formula & case & method & remark & result \\
\hline
N DB (two Si backbonds) + H near the Si₃N₄/Si(001) interface & distance from interface 2 into the amorphous Si₃N₄: 4.1 Å & DFT (r2SCAN) & one site in one model; a lower structure may be missing; not checked against measurements & energy gained on binding a free hydrogen atom when the Fermi level lies at the valence band maximum of silicon 3.99 eV; H detachment energy to a free atom (electron chemical potential at Si midgap, positive if bound) 3.61 eV; energy required to remove H as a free atom with E_F at the bottom of the Si conduction band 3.23 eV \\
W on Ga's site with added H near the interface of amorphous HfO2 on amorphous InGa3Zn2O8 & 1.5 Å into the amorphous InGa3Zn2O8 from interface 1 & hybrid DFT (HSE06) & one site in one model; includes a wider rearrangement of the stack; not checked against measurements & binding energy E_b referenced to an isolated H atom, positive for a bound state, with the defect charge unchanged at +3 3.23 eV; binding energy E_b referenced to an isolated H atom, positive for a bound state, with the defect charge unchanged at +2 2.46 eV; binding energy E_b referenced to an isolated H atom, positive for a bound state, with the defect charge unchanged at +1 3.27 eV; binding energy E_b referenced to an isolated H atom, positive for a bound state, with the defect charge unchanged at 0 2.80 eV; E_b(H) at E_F = E_V of a-InGa₃Zn₂O₈ (vs. free H atom, E_b > 0 means bound) 6.56 eV; hydrogen binding energy (positive when bound, relative to the free atom) for a midgap Fermi level in amorphous InGa₃Zn₂O₈ 5.13 eV \\
substitutional tungsten (W_Ga) with additional hydrogen near the a-Al₂O₃/a-InGa₃Zn₂O₈ heterointerface & distance from interface 1 into the amorphous InGa₃Zn₂O₈: 0.6 Å & hybrid DFT (HSE06) & one site in one model; includes a wider rearrangement of the stack; the passivant doesn't stay bonded at the defect; not checked against measurements & binding energy E_b referenced to an isolated H atom, positive for a bound state, with the defect charge unchanged at +3 1.87 eV \\
substitutional aluminum (Al_In) with additional hydrogen near the a-HfO₂/a-In₂O₃ heterointerface & distance from interface 1 into the amorphous In₂O₃: 6.7 Å & DFT (r2SCAN) & one site in one model; not checked against measurements & E_b(H) at E_F = E_V of a-In₂O₃ (vs. free H atom, E_b > 0 means bound) 4.77 eV; hydrogen binding energy (positive when bound, relative to the free atom) for a midgap Fermi level in amorphous In₂O₃ 4.20 eV; E_b(H) at E_F = E_C of a-In₂O₃ (vs. free H atom, E_b > 0 means bound) 3.64 eV \\
substitutional silicon (Si_Zn) with additional hydrogen near the a-HfO₂/a-InGaZn₄O₇ heterointerface & distance from interface 1 into the amorphous InGaZn₄O₇: 2.3 Å & HISS & one site in one model; not checked against measurements & E_b(H) at E_F = E_V of a-InGaZn₄O₇ (vs. free H atom, E_b > 0 means bound) 5.40 eV; hydrogen binding energy (positive when bound, relative to the free atom) for a midgap Fermi level in amorphous InGaZn₄O₇ 3.71 eV; E_b(H) at E_F = E_C of a-InGaZn₄O₇ (vs. free H atom, E_b > 0 means bound) 2.01 eV \\
near-interface O vacancy with H incorporated in an amorphous Al₂O₃/bixbyite In₂O₃(001) stack & distance from interface 1 into the amorphous Al₂O₃: 1.9 Å & DFT (r2SCAN) & one site in one model; includes a wider rearrangement of the stack; a lower structure may be missing; the passivant doesn't stay bonded at the defect; its depth differs with its charge; not checked against measurements & energy gained by binding a free H atom with the Fermi level at the top of the valence band of bixbyite In₂O₃ 5.33 eV; binding energy relative to an isolated H atom with the Fermi level at midgap of bixbyite In₂O₃ (positive = bound) 4.49 eV; BE w.r.t. free H atom (positive = bound, E_F at bixbyite In₂O₃ CB edge) 3.66 eV \\
substitutional silicon (Si_Ga) with additional hydrogen near the a-SiO₂/a-InGaZnO₄ heterointerface & distance from interface 1 into the amorphous InGaZnO₄: 2.5 Å & HISS & one site in one model; not checked against measurements & E_b(H) at E_F = E_V of a-InGaZnO₄ (vs. free H atom, E_b > 0 means bound) 5.63 eV; hydrogen binding energy (positive when bound, relative to the free atom) for a midgap Fermi level in amorphous InGaZnO₄ 3.86 eV; E_b(H) at E_F = E_C of a-InGaZnO₄ (vs. free H atom, E_b > 0 means bound) 2.08 eV \\
W on In's site with added H near the interface of amorphous HfO2 on amorphous In3GaZn2O8 & 3.0 Å into the amorphous In3GaZn2O8 from interface 1 & HISS & one site in one model; the passivant doesn't stay bonded at the defect; not checked against measurements & binding energy E_b referenced to an isolated H atom, positive for a bound state, with the defect charge unchanged at +3 2.79 eV; E_b(H) at E_F = E_V of a-In₃GaZn₂O₈ (vs. free H atom, E_b > 0 means bound) 5.41 eV; hydrogen binding energy (positive when bound, relative to the free atom) for a midgap Fermi level in amorphous In₃GaZn₂O₈ 3.81 eV \\
O vacancy with added H near the interface of SiO2 on 4H-SiC(11-20) & distance from interface 1 into the amorphous SiO₂: 0.6 Å & DFT (r2SCAN) & one site in one model; the passivant doesn't stay bonded at the defect; not checked against measurements & binding energy E_b referenced to an isolated H atom, positive for a bound state, with the defect charge unchanged at +1 3.35 eV; binding energy E_b referenced to an isolated H atom, positive for a bound state, with the defect charge unchanged at 0 2.17 eV; binding energy of H relative to the gas-phase atom (Fermi energy at the valence-band maximum of 4H-SiC, positive if favourable) 3.26 eV; hydrogen binding energy referenced to the isolated atom (Fermi energy at the center of the 4H-SiC bandgap, positive if favorable) 2.17 eV; energy cost of removing the bound H as a free atom with E_F at the conduction band edge of 4H-SiC 3.47 eV \\
P on Si's site with added H near the interface of HfO2/SiO2 on Si0.75Ge0.25(001) strained to Si & 3.1 Å from interface 1 into the Si₀.₇₅Ge₀.₂₅, whose upper (001) face abuts SiO₂ & DFT (r2SCAN) & one site in one model; the passivant doesn't stay bonded at the defect; not checked against measurements & E_b vs. free H atom (E_F = E_V of Si₀.₇₅Ge₀.₂₅, positive when bound) 1.54 eV; energy cost of removing the bound H as a free atom with E_F at mid-gap of Si₀.₇₅Ge₀.₂₅ 1.82 eV; H binding energy E_b (free-atom reference, positive if bound, E_F at the Si₀.₇₅Ge₀.₂₅ CBM) 2.11 eV \\
N dangling bond (backed by two Si) with added H near the interface of nitrided SiO2 on Si(001) & distance from interface 2 into the amorphous SiO₂: 2.0 Å & HISS & one site in one model; a lower structure may be missing; the same calculation in HSE06 missed its lab check & binding energy E_b referenced to an isolated H atom, positive for a bound state, with the defect charge unchanged at 0 5.23 eV; energy gained on binding a free hydrogen atom when the Fermi level lies at the valence band maximum of silicon 5.23 eV; H detachment energy to a free atom (electron chemical potential at Si midgap, positive if bound) 4.57 eV; energy required to remove H as a free atom with E_F at the bottom of the Si conduction band 3.87 eV \\
an O vacancy with added H near the interface of amorphous HfO2 on amorphous InGaZnO4 & 2.4 Å into the amorphous InGaZnO4 from interface 1 & DFT (r2SCAN) & one site in one model; includes a wider rearrangement of the stack; a lower structure may be missing; the passivant doesn't stay bonded at the defect; its depth differs with its charge; not checked against measurements & E_b(H) at E_F = E_V of a-InGaZnO₄ (vs. free H atom, E_b > 0 means bound) 4.95 eV; hydrogen binding energy (positive when bound, relative to the free atom) for a midgap Fermi level in amorphous InGaZnO₄ 4.20 eV; E_b(H) at E_F = E_C of a-InGaZnO₄ (vs. free H atom, E_b > 0 means bound) 3.44 eV \\